Calculated properties

## lone Pb ad-atom on Os(0001)
PBEsol results
remark: the same calculation in r2SCAN+rVV10 missed its lab check on barriers
hopping diffusion barrier in the easiest direction: 0.065 eV

## cation–anion codoped Pca2₁ HfO2 (Y on 6.25% of cation sites, H on 3.12% of anion sites), stress-free, one Hf30Y2O62H2 SQS, most favourable unconstrained ferroelectric reversal path identified in a cell of 32 f.u.
LDA results
remark: not checked against measurements
switching barrier: 45.5 meV per formula unit